Simulation summary

formula & symmetry & system & functional & remark & result \\
\hline
CuIn₃P₂Se₂ & P4̄m2 & - & PET-OMAD-S (machine-learned potential) & - & bulk modulus 62 GPa \\
Rh₃Ga₂Al & P4/mmm & lattice parameters set to Co₃Ga₂Al values & r2SCAN & without LO-TO splitting & highest zone-center phonon frequency 458 cm-1 \\
Bi₄SOSe₂Cl₄ & Cm & - & MACE-MPA-0+D3(BJ) (machine-learned potential) & doubtful: it relaxed to a cell whose proportions differ from the given one's by over 8% & formation energy -0.90 eV/atom \\
Cd4MgZnSe5Te & Cm & -2% biaxial strain in the (001) plane & LDA & - & calculated band gap 0.49 eV \\
Ba2Bi2O2Te2S & C2/m & - & HSE12s & - & shear modulus (Hill average) 20.85 GPa; Young's modulus (Hill average) 52.82 GPa; highest zone-centre vibration of the computed cell 542.5 cm⁻¹; energy of mixing from Ba2Bi2O2S3 and Ba2Bi2O2Te3 in the C2/m structure -12.00 meV/atom; Poisson's ratio (Hill average) 0.267; longitudinal speed of sound in a polycrystal 3.155 km/s \\
Pt₅PdGe₂Si & Amm2 & - & r2SCAN & - & formation energy -0.52 eV/atom \\
Sb₂Se₂Te & R3̄m & under uniaxial strain of -1% in the [112̄0] direction & PET-OMat-S+D3(BJ) (machine-learned potential) & - & lowest optical phonon at the zone centre (negative if imaginary) 61.84 cm⁻¹ \\
CaBiO2I & Cmcm & - & PBEsol & - & volume 21.0 Å³/atom \\
Sc₆O & P3̄1m & 1 GPa & r2SCAN & - & change in volume -1.382 % \\
Ti4InC2Se & P-6m2 & - & PBEsol & without LO-TO splitting & highest zone-center phonon frequency 629 cm-1 \\
NaMg₂InSeS₃ & Cm & - & PBEsol & - & mean electronic relative permittivity 4.580; long-wavelength refractive index (mean over directions) 2.140 \\
CaGeIn₄O₈ & R3m & - & PBEsol & - & lattice constant a 6.665 Å; lattice constant c 15.05 Å; density 6.021 g/cm³; mean distance to the nearest neighbour 2.053 Å \\